Calculated properties

[r²SCAN] MoRu in C2, (100) surface, 3.5 Å film: work function Φ = 4.32 eV
[r²SCAN] Cd5STe4 in Cm: computed widest DOS gap near the Fermi level E_F = 1.027 eV, computed HOMO-LUMO energy gap ΔE_HL = 1.027 eV
[r2SCAN+D3(BJ)] Ga8Te3SeS4 in P1, S_Te[0] (site 3 of 3), 32-atom supercell, elemental reference states (remark: doubtful: it includes the strain energy of another functional's geometry): ΔE_f = -0.60 eV
[r²SCAN] YMg15C16N32 in R-3m (remark: doubtful): maximum atom-resolved spin moment = 0.039 Bohr magnetons
[PET-OMAD-S (machine-learned potential)] Zr4Ag4Si5Ge3 in I-42m: formation energy from the elements = -0.46 eV atom⁻¹
[GGA-PBEsol] Ta12IrRh3 in Fm-3: density of electronic states g(E) within roughly 0.4 eV on either side of the Fermi level = 0.638 states/eV per atom, mixing energy relative to Ta3Ir and Ta3Rh in the Pm-3n structure = 0.185 meV per atom
[r²SCAN] In3AlN3As in Pm, V_In[0] (site 3 of 3), supercell of 32 atoms: density of electronic states g(E) within roughly 0.4 eV on either side of the Fermi level = 0.195 states/eV per atom
[GGA-PBEsol] Rh6CoPt2, (100) thin film, thickness: approx. 11 Å, indexing: ordered cell, substitution: Ir for outermost Rh: net magnetization = 0.33 Bohr magnetons per atom
[PET-OMAD-S (machine-learned potential)] Ta5WPt2 in P-4m2: incompressibility = 236 GPa
[GGA-PBEsol] RuIn2 in P4/mmm: density of electronic states g(E) within roughly 0.4 eV on either side of the Fermi level = 0.478 states/eV per atom
[PBEsol+DMFT] MnPtSe4 in C2/m, 2D form, 2L (remark: not the ground state): max. long-lived d moment (PM state) = 3.415 Bohr magnetons, max. d-shell μ_inst = 3.621 Bohr magnetons
[HSE] TiNb7 in I4/mmm, (100) surface plane, t_film = 4.6 Å (remark: doubtful: it includes the strain energy of another functional's geometry): surface energy σ = 2.21 J/m²
[HSE] TaRh in Pmma, (001) surface plane, t_film = 14.3 Å: computed electronic band gap = 0.00 eV [observed: bulk TaRh (phase not stated): band gap = 0 eV (a metal, no gap)]
[HSE] Mg7Au in Fm-3m (remark: doubtful): density of electronic states g(E) within roughly 0.4 eV on either side of the Fermi level = 0.446 states/eV per atom
[r²SCAN] HfZr2 in P6/mmm, (11-20) surface, 9.9 Å film: density of electronic states g(E) within roughly 0.2 eV on either side of the Fermi level = 1.292 states/eV per atom
[r²SCAN] Ni5Cu6 in C2/m, (001) surface plane, t_film = 10.7 Å: surface energy σ = 2.29 J/m²
[PET-OMat-S (machine-learned potential)] In2Ga2Al3N7 in Cm, Mg substituting for Al (site 3 of 3), 1 in 6: substitutional energy = 2.37 eV
[r²SCAN] AgZn2MnS4 in I-42m: density of electronic states g(E) within roughly 0.4 eV on either side of the Fermi level = 0.271 states/eV per atom, electron spin polarization in an energy window around E_F = 98.45 %, maximum atom-resolved spin moment = 3.901 Bohr magnetons
[r²SCAN] ZrNbCo4 in F-43m: density of electronic states g(E) within roughly 0.4 eV on either side of the Fermi level = 1.112 states/eV per atom, electron spin polarization in an energy window around E_F = 8.30 %, maximum atom-resolved spin moment = 1.484 Bohr magnetons
[optB88-vdW] Ba2CaAu in P4/mmm, Zn substituting for Au, 1 in 8: substitutional energy = 0.95 eV
[r²SCAN] RhNi4Al5 in P4/mmm, (101) surface, 8.5 Å film: density of electronic states g(E) within roughly 0.2 eV on either side of the Fermi level = 0.451 states/eV per atom
[GGA-PBEsol] BaSr4SnS6 in C2/m: formation energy from the elements = -1.87 eV atom⁻¹
[r²SCAN] La6Sb2AsTe3 in P-1: a-axis length = 4.557 angstrom, lattice constant b = 9.191 angstrom, c = 10.25 angstrom
[HSE] MgZn2Se3 in I-4m2, (100) surface plane, t_film = 6.1 Å: ⟨d_NN⟩ = 2.447 angstrom, vertical distance between the film's topmost and bottommost nuclei = 4.374 angstrom, minimum atomic pair distance r_min = 2.405 angstrom